First-principles data

rhombohedral InO6Sc3 (R3, No. 146); AM05 (remark: doubtful: it includes the strain energy of another functional's geometry); ΔE_f -3.0 eV atom⁻¹
cubic MgPb3Se4 (P-43m, No. 215); r²SCAN; ΔE_f -0.7 eV atom⁻¹
monoclinic NbSe4Sn (C2/m, No. 12); rev-vdW-DF2; ΔE_f -0.5 eV atom⁻¹
orthorhombic Ba2O9Sn3Sr (Cmmm, No. 65); SevenNet-0 (machine-learned potential); ΔE_f -2.2 eV atom⁻¹